{"compound": "C4H4O5N", "space_group": "P-1, triclinic", "method": "r2SCAN+rVV10", "energy separation between the two highest valence bands [eV]": 0.25}
{"compound": "Rb2GeB4O9", "space_group": "P21", "method": "DFT (r2SCAN)", "energy separation between the two highest valence bands [eV]": 0.00}
{"compound": "NaYZrS4", "space_group": "P2/m, monoclinic", "method": "DFT (r2SCAN)", "energy separation between the two highest valence bands [eV]": 0.00}
{"compound": "Li4BiInO6", "space_group": "C2, monoclinic", "method": "DFT (r2SCAN)", "energy separation between the two highest valence bands [eV]": 0.01}
{"compound": "C10H12N4O2SZn", "space_group": "P-1, triclinic", "method": "r2SCAN+rVV10", "energy separation between the two highest valence bands [eV]": 0.07}
{"compound": "NdYCl3", "space_group": "C2/m, monoclinic", "method": "r2SCAN+rVV10", "energy separation between the two highest valence bands [eV]": 0.16}
{"compound": "Li4SnGeO6", "space_group": "C2", "method": "DFT (r2SCAN)", "energy separation between the two highest valence bands [eV]": 0.05}
{"compound": "C4H7N3O", "space_group": "P21/c", "method": "r2SCAN+rVV10", "energy separation between the two highest valence bands [eV]": 0.00}
{"compound": "CaAgAs", "space_group": "P63mc", "method": "DFT (r2SCAN)", "energy separation between the two highest valence bands [eV]": 0.00}
{"compound": "LiInGeO4", "space_group": "Pnma", "method": "DFT (r2SCAN)", "energy separation between the two highest valence bands [eV]": 0.00}
{"compound": "C6H2Cl3I", "space_group": "P21/c, monoclinic", "method": "r2SCAN+rVV10", "energy separation between the two highest valence bands [eV]": 0.00}
{"compound": "Na3Ca3AlSb4", "space_group": "P63mc", "method": "r2SCAN+rVV10", "energy separation between the two highest valence bands [eV]": 0.36}